DFT results

monoclinic ZrO2 (P2_1/c, #14), O(i)-Ti(Zr) complex, charge +1, spin 1/2, about C1 symmetry, nucleus: Zr with 8 O at 2.10 to 2.37 Å, 2.2 Å from the atom with the most spin / r²SCAN on HSE06 geometries / ⁹¹Zr quadrupole coupling constant C_Q: -36.9 MHz / net spin within the atom's Voronoi cell: -0.013 electrons
HfZrO4 (Pc), Ga on Hf's site next to La on Hf's site, polar orthorhombic phase, Hf and Zr in alternate (001) planes, charge -1, spin 1/2, about C1 symmetry, nucleus: Zr with 7 O at 2.05 to 2.24 Å, 2.24 Å from the atom with the most spin / r²SCAN on HSE06 geometries (remark: this charge is never the stable one) / ⁹¹Zr quadrupole coupling constant C_Q: -18.4 MHz / net spin within the atom's Voronoi cell: -0.013 electrons
ZrSiO4 (I4_1/amd, #141), N(O)-F(O) complex, charge +1, spin 1/2, about Cs symmetry, nucleus: Zr with 6 O at 2.05 to 2.25 Å, 1 N at 2.30 Å and 1 F at 2.34 Å, 2.3 Å from the atom with the most spin / DD-PBE0 on HSE06 geometries / ⁹¹Zr quadrupole coupling constant C_Q: -44.9 MHz / net spin within the atom's Voronoi cell: -0.013 electrons